Calculated properties

At the r2SCAN ΔSCF level, a substitutional Be impurity at the C site (BeC) in 4H-silicon carbide (4H polytype, charge +2, on the C site with 4 Si at 1.89 Å, atom: Si with 3 C at 1.86 to 2.10 Å and 1 Be at 2.44 Å, 1.8 Å from the defect) (remark: such values missed their lab check; the frozen core may make Si's shifts 10 to 20% too large) shows a Si 2p binding energy shift with respect to the corresponding site in the pristine bulk of 0.59 eV, a Si 2p BE shift referenced to the mean over Si sites in the pristine host of 0.61 eV, an initial-state component of the silicon 2p XPS chemical shift, referenced to the same crystallographic site in the defect-free host of 1.07 eV and a screening contribution to the Si 2p binding-energy shift with respect to the corresponding site in the pristine crystal of -0.48 eV.
At the r2SCAN on HSE06 geometries level, Ti on Zr's site next to a vacancy of O in monoclinic ZrO2 in P21/c (charge +1, spin 1/2, on the O site with 3 Zr at a mean 2.09 Å, about C1 symmetry, nucleus: O with 1 Ti at 1.95 Å and 2 Zr at 2.11 to 2.17 Å, 1.95 Å from the atom with the most spin) shows an integrated spin magnetization in the atom's Voronoi volume of -0.003 electrons.
At the r2SCAN with a full core hole level, an O atom (neighbours Zn at 2.00 Å (which has 4 O), In at 2.14 Å (6 O), In at 2.18 Å (6 O), In at 2.18 Å (5 O)) in In-Ga-Zn oxide (amorphous, 4:1:1 metal atomic ratio) (defect-free, quenched sample 5, 1 eV broadening, energy scale calibrated to ZnO's measured peak) (remark: such values missed their lab check; a learned potential made the glass) shows an O K-edge XANES onset energy at σ = 0.25 Mb of 531.46 eV, a centre of gravity of the oxygen K-edge X-ray absorption spectrum over 528–548 eV of 538.69 eV, an O K-edge NEXAFS peak position (1st of 3) of 533.2 eV, an energy of the 2nd of 3 peaks in the O K-edge XANES of 535.8 eV and an oxygen K-edge NEXAFS peak position (3rd peak out of 3) of 539.2 eV.
According to r²SCAN, a Ga atom (bonded to 4 O; 3.50 Å from the defect) at an O vacancy holding one H (charge -1; as H on metal; the missing O was bonded to 1 In and 2 Ga; nearest metals Ga at 1.3 Å, Ga at 2.0 Å, In at 2.2 Å, Ga at 3.5 Å and Ga at 3.6 Å) in a-In-Ga-O (cation ratio In:Ga = 1:5) (remark: not checked against measurements; a learned potential made the glass; metals trap two of the electrons, and in HSE06 such forms are almost never as stable as charge +1; without the cell's charged background, about 0.2 eV higher per unit of positive charge; with the core hole its sign may differ) has an initial-state Ga 1s core-level binding energy shift relative to the Ga average in the defect-free film of -0.27 eV and a Ga 1s binding energy shift in the initial-state approximation, relative to the same atom without the defect of -0.02 eV.
At the DD-PBE0 on r2SCAN geometries level, an interstitial Sc atom in fluorinated silicate glass (SiOF) containing 7% F (charge +3, Fermi level at mid-gap, mean over cells' lowest sites) (remark: not checked against measurements; the glass is a bond-switching model) shows a dissolution energy with respect to a free Sc atom of -3.24 eV.
At the PBEsol ΔSCF on HSE06 geometries level, an O atom (bonded to 1 Ga at 1.92 Å, 2 Zn at 2.09 to 2.12 Å and 1 In at 2.17 Å; 2.8 Å from the defect's centre; 4.4 Å into the amorphous InGaZnO4 from the interface) at an O vacancy (charge 0; 2.2 Å into the amorphous InGaZnO4 from the interface) in a stack of all-amorphous SiO$_{2}$-on-InGaZnO$_{4}$ stack (remark: atoms' shifts narrowly missed their lab check; one small model of the interface) shows a ΔBE(O 1s) vs. the interior mean of defect-free amorphous InGaZnO$_{4}$ of 0.29 eV, a ΔE$_{init}$(O 1s) relative to the mean binding energy inside defect-free a-InGaZnO$_{4}$ of 0.48 eV and a screening contribution to the O 1s binding-energy shift with respect to the average inside the a-InGaZnO$_{4}$ without the defect of -0.19 eV.
At the HSE06 level, a Mg–B defect pair (MgB–BN) in hexagonal boron nitride (at the measured lattice, charge 0, spin 1/2, about C1 symmetry, nucleus: N with 3 B at 1.41 to 1.46 Å, 2.67 Å from the atom with the most spin) shows an isotropic part of the nitrogen-14 hyperfine tensor of 0.89 MHz, a nitrogen-14 anisotropic hyperfine parameter (A∥ − a)/2 of 1.63 MHz, a ¹⁴N NQCC of 0.53 MHz, a nuclear quadrupole coupling asymmetry η of 0.71, an integrated spin magnetization in the atom's Voronoi volume of 0.029 electrons and a local s-channel spin population (PAW-sphere projection) of 0.001 electrons.
At the r²SCAN level, a substitutional Er impurity at the Sc site (ErSc) in monoclinic ScAl$_{7}$N$_{8}$ in Cm (an ordered alloy) shows a QTAIM charge of the Er atom with the defect in the 0 charge state of 1.88 e.
According to RPBE//r2SCAN+rVV10, the reaction HI(g) → I(surface) + 1/2 H2(g) on I-covered Nb(110) at a coverage of 9.8 I atoms/nm², starting from the clean surface (0.92 nm² cell) (remark: r2SCAN+rVV10 missed its lab check; a rebuilt layer, which a real surface needn't reach) has a cumulative average reaction energy up to this coverage, starting from zero of -1.33 eV.
According to r2SCAN + Kubo-Greenwood on PBEsol geometries, anti-site disordering in tetragonal Ru$_{2}$Al$_{3}$ in I4/mmm (long-range order parameter 0.90, where 1 is ordered and 0 random, begun with parallel moments, atoms at rest, averaged over directions) (remark: not checked against measurements; some moments ended antiparallel, which may not be the lowest order; this functional tends to overestimate metals' moments; relaxed without spin) has a spin-up residual resistivity (spin parallel to the initial moments) of 430 μΩ cm and a single-spin-channel residual resistivity ρ$_{0}$ (spin antiparallel to the initial magnetisation) of 430 μΩ cm.
According to binary-encounter-Bethe (BEB) theory on G0W0 levels//ωB97X-D3(BJ), gaseous GeF2Br (name: bromodifluorogermyl radical) (remark: not checked against measurements) has a total EI cross section (100 eV) of 8.86 Å², a total EI cross section (200 eV) of 7.30 Å², a total EI cross section (500 eV) of 4.44 Å² and a total EI cross section (1000 eV) of 2.73 Å².
At the PBEsol level, an isolated Mn adatom on Ta(110) (unreacted with the surface) (remark: the same calculation in r2SCAN+rVV10 missed its lab check) shows an E$_{b}$ = E$_{slab}$ + E$_{atom}$ − E$_{slab}$+atom of 3.81 eV.
At the r2SCAN ΔSCF on HSE06 geometries level, an O atom (bonded to 1 Si at 1.62 Å, 1 Ga at 2.16 Å and 1 In at 2.18 Å; bonded to the added Si; 2.5 Å into the amorphous InGa3Zn2O8 from the interface) at Si on Ga's site with added H (charge +2; 1.8 Å into the amorphous InGa3Zn2O8 from the interface) in a stack of all-amorphous HfO$_{2}$-on-InGa$_{3}$Zn$_{2}$O$_{8}$ stack (remark: atoms' shifts narrowly missed their lab check; one small model of the interface; includes a wider rearrangement of the stack) shows a ΔBE(O 1s) vs. the interior mean of defect-free amorphous InGa$_{3}$Zn$_{2}$O$_{8}$ of 0.71 eV.
At the DD-r2SCAN level, a vacancy–Sn defect pair (VO–SnGa) in β-gallium(III) oxide (on the Ga site with 4 O neighbours at a mean 1.84 Å and the O site with 3 Ga neighbours at a mean 1.91 Å, net spin 1 μB at charge +2 and 0 μB at charge +1, in a metastable form at charge +2) (remark: one charge is never the lowest (negative U); the pair isn't bound at some charges; the host also self-traps holes; such values missed their lab check) shows an E$_{em}$^vert (h⁺ capture, initial q = +1) of 0.84 eV and a vertical hole photoionization energy of the defect in charge state +2 of 2.99 eV.
According to BEEF-vdW on rev-vdW-DF2 geometries, an ordered monolayer of the sulfonic acid C12H26O3S (R-SO3H → RSO3* + H*, R = dodecyl, H* on a surface anion) on pristine (110) surface of rutile GeO$_{2}$ (4.2 molecules per nm², 3 per cell) (remark: not checked against measurements; sensitive to the slab's thickness; not every molecule is bonded to the surface) has a grafting energy per molecule from the vapour onto the ungrafted surface (favourable when negative) of -2.04 eV.
According to HSE06-D3(BJ)//r2SCAN+rVV10 with a ωB97M-V cluster correction, the etch step (*N)2Si(OH)2 + HF(g) → (*N)SiF(OH)2 + *NH (HF breaking the Si-N back bond; once the site has reacted with 1 H2O; the site also has a dative bond to *NH2) on β-Si$_{3}$N$_{4}$(0001) surface with 6.0 NH$_{2}$ groups and 6.0 NH groups per nm² (1.50 nm² cell) (remark: r2SCAN+rVV10 missed its lab check on barriers; a higher saddle may lie on the way; a lower path may exist; includes the relief of any strain from the step before) has an activation barrier relative to the adsorbed reactants of 1.37 eV and a transition state energy E$_{TS}$ referenced to the free reactants of 0.61 eV.
At the LAK + Landauer transport level, O at the Σ11 (113)[1$\bar{1}$0] symmetric tilt grain boundary in fcc Al (interstitial, 7.56 solute atoms per nm²) (remark: the same calculation in r2SCAN missed its lab check on pure metals' clean boundaries; may not be converged) shows a change in specific resistance relative to the clean grain boundary of 0.425 fΩ m², a resistance-area product of 0.786 fΩ m², a mean electron reflectivity of 52.5 % and a G/A (Landauer) of 0.6679 ×10¹⁵ S/m².
According to TASK, interstitial oxygen near the interface between amorphous HfO$_{2}$ and the underlying amorphous In$_{3}$GaZn$_{2}$O$_{8}$ (1.4 Å into the amorphous HfO2 from interface 2, bonded to 2 Hf + 1 O at charge 0, bonded to 2 Hf + 1 Zn at charge -2) (remark: one site in one model; shallow levels aren't counted; the defect moves or rebonds away from this site) has a thermodynamically stable charge state with E$_{F}$ at the valence band maximum of amorphous In$_{3}$GaZn$_{2}$O$_{8}$ of 0.00 e and a stable defect charge for the Fermi level at the bottom of the conduction band of amorphous In$_{3}$GaZn$_{2}$O$_{8}$ of -2 e.
At the rev-vdW-DF2 level, the sublimation Zn(C4H7)2(s) → Zn(C4H7)2(g) (C4H7 has SMILES [CH-]=C(C)C) (chain structure, space group P21, 16 formula units per primitive cell) (remark: this method missed its lab check on differences between like compounds; this functional's sublimation energies depend on the pseudopotentials) shows a static-lattice sublimation energy of 92.3 kJ/mol and a ΔH$_{subl}$ at 298 K (est., static energy less 2RT) of 87.3 kJ/mol.
According to r2SCAN on r2SCAN+rVV10 geometries, an F atom (bonded to As of the surface) of reacted SF6 (split into F3S (with no bond to the surface), F (on In), F (on As) and F (on Ga)) on bare In$_{0.5}$Ga$_{0.5}$As (110) substrate (coverage 0.69 per nm²) (remark: the alloy is an ordered stand-in; other products may be lower) has a net Bader charge of the fluorine atom in the ground state of -0.68 e, a q$_{Bader}$(F) with the core hole (hole charge included) of 0.00 e and a gain in QTAIM electron population of the adsorbate due to the core hole (exaggerates the charge transfer) of 0.30.
According to optB88-vdW//rev-vdW-DF2, AlClI$_{3}$(ads) → AlI$_{3}$(ads) + Cl(ads) on Al-terminated D023-ZrAl$_{3}$(110) (remark: this method puts whole depositions too far uphill) has a ΔE of reaction with adsorbates at infinite separation of -0.96 eV.
At the LDA on r2SCAN+rVV10 geometries level, a shorted capacitor of polar (Pca21) ZrO2 (001) between Ti-ended TiN(111) electrodes (8 cation planes thick, rock-salt TiN strained to fit the film, abrupt single-domain model, polarization counted from cubic fluorite, with 1/2 F added for each outermost cation at its top interface) (remark: not checked against measurements; a band edge is near the Fermi level in r2SCAN+rVV10, so carriers may spill into the film; electrons in the film probably pin an interface's barrier; such voltages were far off in lab checks, mostly with the wrong sign) shows a built-in potential at zero displacement field (top minus bottom electron barrier) of 0.18 V.
According to ωB97M-V/SMD//B3LYP-D4 with no outer waters, [TiO(C$_{9}$H$_{6}$NO)(OH)$_{3}$]2- in aqueous media (distorted octahedral, singlet, ligand bound by 1 phenolic O and 1 ring N; ligand, in any protonation state: 8-hydroxyquinolinate) has an IAO charge on Ti of 1.33 e, an intrinsic atomic orbital charge on the 8-hydroxyquinolinate ligand of -0.65 e, a mean IAO fragment charge per hydroxido ligand of -0.60 e, an IAO charge on the oxo ligand of -0.87 e and a maximum hydrogen IAO charge of 0.369 e.
According to r2SCAN+rVV10, N-covered Ag(111) at a coverage of 3.5 N atoms/nm², starting from the clean surface (0.86 nm² cell) (remark: a rebuilt layer, which a real surface needn't reach) has a q_N from Bader charge analysis, averaged over added N with 4 Ag in the first coordination shell of -0.92 e and a mean bonded N-Ag interatomic distance, added N attached to 4 Ag of 2.123 Å.
According to HSE06 on r2SCAN geometries, a Zn atom (bonded to 4 O; 3.59 Å from the defect) at interstitial H (charge -1; as H on metal; nearest metals Zn at 1.6 Å, Ga at 1.7 Å, Ga at 3.1 Å, Zn at 3.2 Å and Zn at 3.4 Å) in a-Ga-Zn-O (cation ratio Ga:Zn = 1:5) (remark: such values missed their lab check; a learned potential made the glass; usually not the lowest form at this charge) has a ⁶⁷Zn quadrupolar coupling constant C_Q of 25.7 MHz.
According to r2SCAN+rVV10, the etch reaction 1/2 Cr2O3(s) + 3 CH3COOH(g) → Cr(CH3COO)3(g) + 1.5 H2O(g) of Cr$_{2}$O$_{3}$ bulk phase in R-3c (remark: the last uptake includes an O atom's return to its site) has a ΔE$_{rxn}$ per atom removed (overall reaction) of 0.50 eV.
At the binary-encounter-Bethe (BEB) theory on G0W0 levels//ωB97X-D3(BJ) level, gaseous GeClI2 (name: chlorodiiodogermyl radical) (remark: not checked against measurements) shows a Maxwellian EII rate coefficient at kT_e = 2 eV of 8.5e-16 m³/s, a Maxwellian EII rate coefficient at kT_e = 3 eV of 6.3e-15 m³/s, a Maxwellian EII rate coefficient at kT_e = 5 eV of 3.6e-14 m³/s and a Maxwellian EII rate coefficient at kT_e = 10 eV of 1.6e-13 m³/s.
According to r2SCAN+rVV10, the reaction Si-O + CH3OH → Si-OCH3 + H-O of one molecule with one Si-O bond in porous organosilicate glass (SiCOH) with a CH3:Si ratio of 2:3 (Si$_{27}$C$_{18}$O$_{45}$H$_{54}$ model) (at the bond with the lowest transition state found) (remark: barely checked against measurements; the glass is a bond-switching model; probably about 0.2 eV too low, to judge by coupled cluster on molecules) has a reaction barrier measured from the molecule's most stable state beside the bond of 1.10 eV.
According to r2SCAN+rVV10, the reaction Hf* + 4 F* + 2 CO(g) → Hf vacancy + HfF4(CO)2(g) at a top Hf atom (originally bonded to 6 F; already out on the surface, 6.3 Å from its lattice site) on fluorinated monoclinic HfO$_{2}$($\bar{1}$11) surface at a F coverage of 18.3 nm⁻² (in a rebuilt form of the surface, 1.31 nm² cell) (remark: not checked against measurements; the surface has many rebuilt forms, and lower ones may exist; the surface is metastable, as it has a lower form) has a ΔE$_{rxn}$ per atom removed (overall reaction) of 1.94 eV.
According to LAK with a full core hole on r2SCAN geometries, an O atom (neighbours Ga at 1.87 Å (which has 4 O), Zn at 1.90 Å (4 O), Zn at 2.03 Å (4 O); 3.64 Å from the defect) at an O vacancy (charge 0; the missing O was bonded to 1 Ga and 2 Zn; nearest metals Zn at 1.3 Å, Ga at 1.6 Å, Zn at 2.2 Å, Zn at 3.4 Å and Ga at 3.4 Å) in amorphous Ga-Zn oxide (Ga:Zn = 1:2) (1 eV broadening, energy scale calibrated to ZnO's measured peak) (remark: such values missed their lab check; a learned potential made the glass) has an O K-edge XANES onset energy at σ = 0.25 Mb of 531.81 eV, a centre of gravity of the oxygen K-edge X-ray absorption spectrum over 528–548 eV of 538.39 eV, an O K-edge NEXAFS peak position (1st of 3) of 534.1 eV, an energy of the 2nd of 3 peaks in the O K-edge XANES of 536.8 eV and an oxygen K-edge NEXAFS peak position (3rd peak out of 3) of 541.1 eV.
At the rev-vdW-DF2 level, RuCl* + H* → Ru* + HCl* on RuAl(110) (mixed Al/Ru termination) (remark: this method missed its lab check; the path's real top is probably higher; probably too high; only an estimate, as no saddle converged) shows a transition-state energy relative to the separately adsorbed reactants of 2.39 eV.
At the r²SCAN level, an O atom (bonded to 1 In and 2 Zn; 2.84 Å from the defect) at an O vacancy holding one H (charge -1; as H on metal; the missing O was bonded to 4 Zn; nearest metals Zn at 1.6 Å, Zn at 1.8 Å, Zn at 1.8 Å, Zn at 2.3 Å and Zn at 3.1 Å) in In-Ga-Zn oxide (amorphous, 1:3:6 metal atomic ratio) (remark: such values missed their lab check; a learned potential made the glass; metals trap two of the electrons, and in HSE06 such forms are almost never as stable as charge +1) shows a C_Q(¹⁷O) of 5.06 MHz and an asymmetry parameter of the nuclear quadrupole interaction of 0.20.